Calculated properties

| Formula | Case | Theory | Harmonic wavenumber [1/cm] | Harmonic vibrational frequency (64-site supercell, single k-point) [1/cm] | Vibrational frequency in the harmonic approximation with the defect's C labelled as ¹³C rather than ¹²C [1/cm] | Harmonic LVM frequency ω with one ³⁰Si instead of ²⁸Si at a distance of 1.78 Å from the defect C atom [1/cm] |
|---|---|---|---|---|---|---|
| Si | C_i–O_i complex, charge 0, Cs symmetry, local vibrational mode: the highest of 5 | DFT-r2SCAN | 1132 | 1140 | 1094 | 1129 |